N on O's site in amorphous In-Ga-Zn oxide (In:Ga:Zn = 1:4:1) (at an O site originally bonded to Ga at 1.80 Å, Ga at 1.81 Å, Ga at 2.03 Å) was studied in HISS (remark: a learned potential made the glass; not checked against measurements, and a related check on crystals missed; a single hole may be bound too weakly; one site in one model; includes a lasting rearrangement of the glass), where its (+/0) level's depth below the conduction band minimum equals 1.02 eV and its (+/0) level relative to the valence band maximum equals 2.73 eV.
An O atom (bonded to 1 In, 1 Ga and 2 Zn; 3.26 Å from the defect) at interstitial H (charge -1; as a hydroxyl; nearest metals Zn at 2.4 Å, Zn at 2.4 Å, In at 2.5 Å, Ga at 2.6 Å and In at 2.6 Å) in a-InGaZnO4 obtained at a quenching rate of 270 K ps⁻¹ was studied in r2SCAN meta-GGA (remark: such values missed their lab check; a learned potential made the glass; metals trap two of the electrons, and in HSE06 such forms are almost never as stable as charge +1), where its ¹⁷O quadrupole coupling constant (C_Q) equals -3.49 MHz and its EFG tensor asymmetry equals 0.87.
Within LAK on r2SCAN geometries, 3C-SiC (F-43m) with As on 1.56% of the C sites (7.6×10²⁰ cm⁻³) (periodic array of neutral dopants, at the undoped r2SCAN lattice, no spin-orbit coupling) (remark: the same calculation in HSE06 missed its lab check) is found to have a calculated Δ(EC − EV) of the pristine host with the same density n of jellium-compensated electrons of -0.025 eV, an optical mass of the pristine host at the same free-electron density with compensating jellium of 0.350 m_0 and an unscreened plasma energy ħω_p of the undoped host at the same electron density in jellium of 1.72 eV.
Within r2SCAN meta-GGA, interstitial H in rhombohedral LaAlO3 (R-3c) (charge -1) is found to have a Bader atomic charge at a single Al site (distance to defect centre: 4.7 Å) of 2.52 e.
An O atom (bonded to 2 In and 2 Zn; 3.39 Å from the defect) at interstitial H (charge -1; as H on metal; nearest metals Zn at 1.7 Å, In at 2.0 Å, Zn at 3.0 Å, In at 3.0 Å and Zn at 3.5 Å) in a-In–Ga–Zn–O with cation ratio In:Ga:Zn = 2:1:3 was studied in HSE06 on r2SCAN geometries (remark: such values missed their lab check; a learned potential made the glass; usually not the lowest form at this charge), where its ¹⁷O quadrupole coupling constant (C_Q) equals 2.71 MHz.
An N atom (in C10H31N5Ta, which has no bond to the surface; bonded to 2 C and Ta; N-C 1.45 Å, N-Ta 1.99 Å; one of 3 alike) of reacted Ta(NMe2)5 (turned into C10H31N5Ta (with H from the slab, with no bond to the surface)) on 1 ML H(fcc)/Ru(0001) (coverage 0.99 per nm²) was studied in RPBE ΔSCF on r2SCAN+rVV10 geometries (remark: its lab check passed, but had no case like this; other products may be lower; the hole is probably overscreened in this small cell; a charge-transfer final state, so the main line may lie higher), where its N 1s core-level binding energy relative to EF (calibrated against one experimental peak) equals 399.89 eV.
A C atom (in C2H3O; bonded to 3 H and C) of reacted acetic acid (split into C2H3O (on Ta) and OH (on Ta)) on structurally distorted (100)-oriented cubic TaN with a bare surface (coverage 0.65 per nm²) was studied in r2SCAN ΔSCF on r2SCAN+rVV10 geometries (remark: its lab check passed, but had no case like this; the thin slab distorts; the surface is metastable, as it has a lower form; the slab is probably too thin, so it may be 0.4 eV off; other products may be lower), where its C 1s core-level binding energy relative to EF (calibrated against one experimental peak) equals 285.02 eV.
Within HISS, an undercoordinated Si atom with three Si neighbours near the interface of an Al2O3/SiO2 stack on Si(001) (0.5 Å into the Si from interface 1, the upper (001) face of Si against SiO2) (remark: one site in one model; shallow levels aren't counted) is found to have a stable charge state at the Si VBM of 0.00 e and a stable charge state at the Si CBM of -1 e.
a t-HfO2 (110) slab in vacuum (P42/nmc, 8 cation layers) (indexed on a 3.6 × 3.6 × 5.2 Å cell, with 2 × (O replaced by 2 F) on each face per 26 Å² cell) was studied in r2SCAN+rVV10 (remark: not checked against measurements; it may have no barrier to the lower form; only metastable), where its ⟨dM–F⟩ for μ_2-F at the higher-E_vac surface equals 2.10 Å, its Bader charge averaged over F atoms bound to 2 cations on the face of higher vacuum level equals -0.73 e, its ⟨dM–O⟩ for μ_3-O at the higher-E_vac surface equals 2.09 Å and its Bader charge averaged over O atoms bound to 3 cations on the face of higher vacuum level equals -1.31 e.
Hydrogen interstitial migration in 3C-gallium phosphide (path: the lowest for long-range travel, charge +1) was studied in r2SCAN meta-GGA (remark: not checked against measurements), where its lowest eigenvalue of the saddle-point elastic dipole tensor relative to the orientation-averaged ground state (positive for lattice expansion) equals -7.0 eV, its intermediate principal component of the activation elastic dipole, saddle point minus orientation-averaged ground state (positive if it expands the crystal) equals -1.7 eV and its largest principal value of the saddle-point elastic dipole tensor relative to the orientationally averaged ground-state dipole tensor (positive for lattice expansion) equals -1.6 eV.
An O atom (bonded to 2 In and 2 Ga; 3.30 Å from the defect) at interstitial H (charge -1; as a hydroxyl; nearest metals Ga at 2.5 Å, In at 2.5 Å, Ga at 2.6 Å, Ga at 3.0 Å and Ga at 3.0 Å) in amorphous In-Ga-Zn oxide (In:Ga:Zn = 2:3:1) was studied in r2SCAN meta-GGA (remark: such values missed their lab check; a learned potential made the glass; it may ionize in a larger cell; metals trap two of the electrons, and in HSE06 such forms are almost never as stable as charge +1), where its ¹⁷O quadrupole coupling constant (C_Q) equals 3.77 MHz and its EFG tensor asymmetry equals 0.75.
Within r2SCAN+rVV10, a Cl atom (bonded to Al, and to Rh of the surface) of intact adsorbed AlMe2Cl on Rh(111) (clean surface) (coverage 1.01 per nm²) (remark: partly dissociated, with a bond stretched by over 18%; at best metastable, as a reacted form is lower) is found to have a Cl-Al bond distance of 2.28 Å, a Cl(adsorbate)-Rh(surface) bond distance of 2.44 Å and a perpendicular height above the outermost heavy atom of the adsorbate-free substrate of 2.5 Å.
the gas-phase EI fragmentation WF2Cl2 + e⁻ → [WFCl2]⁺ + F + 2e⁻ was studied in r2SCAN-D4//ωB97X-D3(BJ) (remark: not checked against measurements; a ground state's spin is unsure), where its 0 K thermochemical threshold energy equals 13.29 eV.
Within PBEsol + SOC + Landauer transport, Ta at the Σ11 (113)[1-10] STGB in fcc Ir (substituting for Ir, 8.16 solute atoms per nm²) (remark: the same calculation in r2SCAN missed its lab check on pure metals' clean boundaries; may not be converged) is found to have a segregation-induced change in GB specific resistance of 0.608 fΩ m², an ASR (area-specific resistance) of 0.936 fΩ m², an average electron reflection coefficient of 64.5 % and an area-normalized Landauer conductance of 0.6890 ×10¹⁵ S/m².
Within HSE06 on r2SCAN geometries, an O atom (bonded to 1 In, 1 Ga and 2 Zn; 2.59 Å from the defect) at an O vacancy holding one H (charge -1; as H on metal; the missing O was bonded to 1 In, 2 Ga and 1 Zn; nearest metals Ga at 1.7 Å, Ga at 1.7 Å, Zn at 1.9 Å, In at 2.6 Å and Ga at 3.2 Å) in a-In–Ga–Zn–O with cation ratio In:Ga:Zn = 1:3:6 (remark: such values missed their lab check; a learned potential made the glass; metals trap two of the electrons, and in HSE06 such forms are almost never as stable as charge +1) is found to have a ¹⁷O quadrupole coupling constant (C_Q) of -2.73 MHz.
Within B2GP-PLYP-D3(BJ)//ωB97X-D3(BJ), the gas-phase dissociation MnMe(CO)4 → MnMe(CO)3 + CO (remark: not checked against measurements; a ground state's spin is unsure) is found to have a bond dissociation energy at 0 K of 1.73 eV.
An O atom (bonded to 2 Ga and 1 Zn; 3.79 Å from the defect) at interstitial H (charge -1; as a hydroxyl; nearest metals Zn at 2.4 Å, Zn at 2.5 Å, Zn at 2.8 Å, In at 2.9 Å and Ga at 2.9 Å) in a-In–Ga–Zn–O with cation ratio In:Ga:Zn = 1:3:2 was studied in r2SCAN meta-GGA (remark: such values missed their lab check; a learned potential made the glass; metals trap two of the electrons, and in HSE06 such forms are almost never as stable as charge +1), where its ¹⁷O quadrupole coupling constant (C_Q) equals 4.51 MHz and its EFG tensor asymmetry equals 0.44.
the gas-phase dissociative electron attachment e⁻ + Ir(NMe2)2 → Ir(NMe2) + NMe2⁻ was studied in B2GP-PLYP-D3(BJ)//ωB97X-D3(BJ) (remark: not checked against measurements), where its 0 K thermochemical threshold energy equals 3.07 eV.
Zn at the Cu(111)/bcc Ta(110) coincidence interface (one solute atom per 0.78 nm², matched at 14:10 surface cells, rotated by 10.2°, Ta strained by 3.1% and -2.7%) was studied in r2SCAN meta-GGA (remark: not checked against measurements; an idealized interface, with no sites tried inside the Ta; the conductor would break within itself first), where its free-surface segregation energy E_seg (substitutional site in bulk Cu → Ta fracture surface, negative if bound) equals 0.03 eV.
Within scalar-relativistic ωB97M-V, an isolated pair of neutral Rb and Ba atoms (lowest electronic state found, relative to the separate atoms) (remark: not checked against measurements) is found to have a potential energy of interaction with the atoms 0.35 Å apart of 8053.8 eV, a potential energy of interaction with the atoms 0.4 Å apart of 5513.3 eV, a potential energy of interaction with the atoms 0.45 Å apart of 3930.9 eV, a potential energy of interaction with the atoms 0.5 Å apart of 2911.1 eV, a potential energy of interaction with the atoms 0.6 Å apart of 1698.2 eV and a potential energy of interaction with the atoms 0.7 Å apart of 1008.1 eV.
Within CCSD(T)//PBE0-D3(BJ), the gas-phase reaction HfF4(NHMe2) → HfF4 + HNMe2 (remark: not checked against measurements) is found to have a bond dissociation energy at 298 K (as an enthalpy) of 119.1 kJ mol⁻¹.
Within CCSD(T)//ωB97X-D3(BJ), gaseous SiBr(NMe2) (name: bromo(dimethylamido)silicon) (remark: not checked against measurements) is found to have a vertical ionization potential of 8.95 eV, an IE_ad of 8.48 eV, an adiabatic electron affinity EA_ad of 0.41 eV and a vertical detachment energy of the anion of 1.31 eV.
Within HSE06 hybrid DFT, tetragonal (P42/nmc) ZrO2 with Ce on 12.5% of the cation sites, with the dopants filling adjacent cation planes in turn, normal to the polar phase's b axis (stress-free, Zr28Ce4O64 cell) (remark: not checked against measurements) is found to have a smallest pseudocubic lattice constant of 5.118 Å, an intermediate axis length of the pseudocubic unit cell of 5.121 Å and a longest pseudocubic axis of 5.235 Å.
Within PBE0-D3(BJ) on r2SCAN+rVV10 geometries, the reaction Si-CH3 + HF → Si-F + CH4 of one molecule with one Si-CH3 bond in organosilicate glass (SiCOH) with CH3/Si = 1 (Si22C22O33H66 model) (at one 1.84 Å bond picked as typical, with the attacked Si bonded to 3 O and 1 C, and the leaving C to 3 H and 1 Si at angles of 110°, 111° and 112° to the bond) (remark: the same calculation in r2SCAN+rVV10 missed its lab check on reaction energies; the glass is a bond-switching model) is found to have an E_products − E_reactants (free molecule and empty glass as reactants, byproduct removed to the gas phase) of -1.46 eV.